Simulation summary

r2SCAN+rVV10 predicts that the reaction Si-N + H2 → Si-H + H-N of one molecule with one Si-N bond in silicon-rich hydrogenated amorphous silicon nitride (SiN:H) with 13% H (modelled as Si52N56H16) (at one 1.85 Å bond picked for a low transition state, with the attacked Si bonded to 4 N, and the leaving N to 3 Si at angles of 110° and 131° to the bond) (remark: not checked against measurements; the glass is a bond-switching model) has an energy of the molecule beside the bond before it reacts (relative to the free gas and the empty glass) of -0.11 eV.
DFT (r2SCAN) predicts that an extra Ru atom in amorphous HfAl2O5 (charge 0, mean over cells' lowest sites) (remark: this method missed its lab check; a learned potential made the glass) has a distance from Ru to its nearest atom of 2.01 Å.
DFT (r2SCAN) gives an As DB (AsGaIn back-bonded) near Al2O3/In0.5Ga0.5As(001) with As termination (1.3 Å into the In0.5Ga0.5As from interface 1, the upper As-terminated (001) face of In0.5Ga0.5As against Al2O3, total charge 0, reaction: As-H + H2O → As-OH + H2) (remark: one path at one site in one model; an end point may not be fully relaxed; the path dips below its end; not checked against measurements) an energy of the final state relative to the neutral passivated site alone and H2O in the gas of 0.04 eV.
LAK on r2SCAN geometries gives an O atom (neighbours Ga at 1.89 Å (which has 5 O), Zn at 2.11 Å (5 O), In at 2.14 Å (5 O), In at 2.29 Å (5 O); 2.58 Å from the defect) at an O vacancy holding one H (charge +1; as H on metal; the missing O was bonded to 3 In and 1 Zn; nearest metals Zn at 1.8 Å, In at 2.2 Å, In at 2.3 Å, In at 2.5 Å and Zn at 3.0 Å) in amorphous-phase InGaZnO4 (remark: such values missed their lab check; a learned potential made the glass) a quadrupole coupling C_Q of ¹⁷O of 3.88 MHz and a field-gradient asymmetry η of 0.42.
DFT (LDA) predicts that antipolar orthorhombic Pbca ZrO2 (clamped to the polar phase's (111) plane at -3% biaxial strain, in its own lowest orientation) (remark: not checked against measurements) has an energy relative to the polar Pca21 film of -21.9 meV per formula unit.
RPBE-D3//r2SCAN+rVV10 gives atomic F adsorbed on amorphous SiO2 with 4.1 F per nm² (coverage 0.69 per nm²) (remark: not checked against measurements; one small patch, and a learned potential made the glass; the surface is metastable, as it has a lower form; a bond of the surface opens) an adsorption energy (negative if bound) of -1.77 eV and an adsorption energy (against half a free F2 molecule) of -0.79 eV.
LAK on r2SCAN geometries gives an O atom (bonded to 1 Ga and 3 Zn; 2.93 Å from the defect) at interstitial H (charge -1; as a hydroxyl; nearest metals Zn at 2.4 Å, Ga at 2.5 Å, Zn at 2.5 Å, Zn at 2.5 Å and Ga at 3.0 Å) in gallium zinc oxide (amorphous, 1 Ga per 2 Zn) (remark: such values missed their lab check; a learned potential made the glass; metals trap two of the electrons, and in HSE06 such forms are almost never as stable as charge +1) a quadrupole coupling C_Q of ¹⁷O of 2.12 MHz.
DFT (r2SCAN) gives the Cu-O pair (Cu on Al's site and interstitial O) in aluminium (Al) (space group Fm-3m) (108-site supercell) (remark: not checked against measurements; may not be converged with the k-mesh; only an order of magnitude, with no vibrational entropy) a log10 of the equilibrium pairing constant (the pairs' concentration over the product of the lone atoms', all per host atom, in dilute solution at 100 °C) of 1.7 and a log10 of the equilibrium pairing constant (the pairs' concentration over the product of the lone atoms', all per host atom, in dilute solution at 400 °C) of 1.5.
r2SCAN ΔSCF on r2SCAN+rVV10 geometries predicts that a Mo atom (in Cl2Mo; bonded to 2 Cl, and to 4 Ru of the surface) of the adsorbed product of the step MoCl3* → MoCl2* + Cl* (earlier: MoCl5 dissociates at its bond to Cl, then the fragment gives Cl to the face) on bare Ru(0001) (coverage 0.99 per nm²) (remark: not checked against measurements; the product may have lower forms; less sure for a transition metal in a compound) has a core-level Mo 3d5/2 binding-energy shift (relative to Mo bonded to 6 C in gaseous hexacarbonylmolybdenum, after adding the adsorbate-free surface's work function) of -1.70 eV, an initial-state part of the Mo 3d5/2 shift (relative to Mo bonded to 6 C in gaseous hexacarbonylmolybdenum, after adding the adsorbate-free surface's work function) of 1.45 eV and a final-state (screening) part of the Mo 3d5/2 shift (relative to Mo bonded to 6 C in gaseous hexacarbonylmolybdenum, after adding the adsorbate-free surface's work function) of -3.15 eV.
r2SCAN+rVV10 on rev-vdW-DF2 geometries gives an ordered monolayer of the aminosilane C16H21NSi (O-H* + R-SiMe2(NMe2) → O-SiMe2R* + HNMe2, R = biphenyl-4-yl) on surface-hydroxylated alpha-Al2O3(0001) with bridged OH groups at an areal density of 15.3 nm⁻² (2.04 molecules per nm², 2 per cell) (remark: not checked against measurements) a reaction energy per molecule (from the uncoated surface and the gas, negative if favourable) of -0.98 eV.
DFT (r2SCAN) gives an O atom (bonded to 3 In and 1 Zn; 3.08 Å from the defect) at interstitial H (charge +1; as a hydroxyl; nearest metals Ga at 2.4 Å, In at 2.6 Å, Zn at 2.6 Å, Ga at 2.8 Å and In at 3.1 Å) in a-InGaZnO (In:Ga:Zn = 3:2:1) (remark: such values missed their lab check; a learned potential made the glass) a quadrupole coupling C_Q of ¹⁷O of 3.78 MHz and a field-gradient asymmetry η of 0.29.
r2SCAN-D4//ωB97X-D3(BJ) predicts that the removal of OH from gaseous MoCl4(OH) to leave MoCl4 (remark: not checked against measurements) has a bond dissociation energy at 0 K of 2.65 eV.
HSE06 on r2SCAN geometries gives a Zn atom (bonded to 4 O; 3.70 Å from the defect) at interstitial H (charge +1; as a hydroxyl; nearest metals Zn at 2.4 Å, Zn at 2.4 Å, In at 2.6 Å, Zn at 2.8 Å and Zn at 2.9 Å) in a-InGaZnO (In:Ga:Zn = 3:1:1) (remark: such values missed their lab check; a learned potential made the glass) a quadrupole coupling C_Q of ⁶⁷Zn of -16.9 MHz.
r2SCAN+rVV10 gives a C atom (bonded to H, N and 2 C; C-N 1.47 Å, C-C 1.52 to 1.53 Å) of gaseous N,N'-diisopropyl-N'',N''-dimethylguanidine (Hguan) (isolated molecule) a bond length C-H of 1.09 Å.
B2GP-PLYP-D3(BJ)//ωB97X-D3(BJ) predicts that gaseous Mg(vinyl)2 (name: divinylmagnesium) (remark: not checked against measurements) has a vertical ionization energy of 8.86 eV, an adiabatic ionization energy of 8.40 eV, an adiabatic electron affinity of 0.25 eV and an anion vertical detachment energy of 0.80 eV.
rev-vdW-DF2 predicts that splitting of chemisorbed HCHO into adsorbed HCO and a hydrogen adatom on Al-terminated Al3Ti(110) (remark: this method missed its lab check) has an activation barrier from the adsorbed reactant of 0.84 eV and an energy of the transition state relative to the gas-phase reactant of -0.76 eV.
r2SCAN+rVV10 gives an isolated slab of 8 cation layers cleaved from bulk rutile SnO2 (P42/mnm) along the (100) plane (bare) (remark: not checked against measurements; the k-mesh can miss a band edge) an electron affinity (from the bulk band edge, mean of both faces) of 6.60 eV.
DFT (r2SCAN) predicts that Co_i in a-SiCN:H ([H] = 39 at.%) (charge +1, mean over cells' lowest sites) (remark: the glass is a bond-switching model) has a Bader charge of Co of 0.65 e and a net spin moment of 2 μB.
optB86b-vdW on r2SCAN geometries predicts that Ru on the O site in iridium(IV) oxide (IrO2) (space group P42/mnm) has a magnetic moment of Ru of 0.34 μB.
harmonic transition-state theory on RPBE//rev-vdW-DF2 predicts that the reaction H2* + Cl* → HCl* + H* on Al-terminated RuAl(100) (remark: probably too high; only an estimate, as no saddle converged) has a log10 of the forward rate constant in s⁻¹ (200 °C, per site at unit coverages) of -4.9, a log10 of the forward rate constant in s⁻¹ (300 °C, per site at unit coverages) of -2.1 and a log10 of the forward rate constant in s⁻¹ (400 °C, per site at unit coverages) of -0.2.
RPBE//rev-vdW-DF2 gives the reaction RhCl2* → RhCl* + Cl* on Rh(111) (remark: this method puts whole depositions too far uphill) a reaction energy (each species adsorbed separately) of 0.17 eV.
r2SCAN+rVV10 predicts that Mg(EtCp)2 adsorbed on bare Cu(111) (coverage 0.67 per nm², intact) (remark: at best metastable, as a reacted form is lower in r2SCAN+rVV10) has a shortest bond from adsorbate C to surface Cu of 2.36 Å, a largest change in Mg-C bond length on adsorption of 0.043 Å and a largest change in C-C bond length on adsorption of 0.014 Å.
RPBE + transition-state theory with r2SCAN vibrations predicts that the Si adatom on TaSi2(10-10) (C40 phase, Si-terminated) (top atoms shifted to the lowest form found in the cut's own cell) (remark: the same calculation in r2SCAN missed its lab check on pure metals' adatoms; its lowest form is Si vacancy plus 2 × Si adatom; a lower path may exist; this form of the face wouldn't be stable in equilibrium) has a log10 of the defect's own diffusion coefficient in cm²/s at 300 °C (across [010]) of -12.2.
r2SCAN+rVV10 gives a substrate-free Hf0.5Zr0.5O2 film 5 cation layers thick, cut parallel to the (111) plane of the non-polar Pbcn crystal (indexed on a 4.9 × 5.7 × 5.2 Å cell, Hf and Zr in alternate planes, bare) (remark: not checked against measurements; it may have no barrier to the lower form; only metastable) a mean bond length of O bound to 2 cations (at the face with the higher vacuum level) of 1.98 Å, a mean Bader charge of O bound to 2 cations (at the face with the higher vacuum level) of -1.26 e, a mean bond length of O bound to 3 cations (at the face with the higher vacuum level) of 2.13 Å and a mean Bader charge of O bound to 3 cations (at the face with the higher vacuum level) of -1.36 e.